Al2VO5 (space group Cmcm), bands: r2scan, kelvin: 600 by r2SCAN+DMFT on the frontier bands at 600 K -> single-axis instantaneous local moment (frontier-band DMFT) 1 μB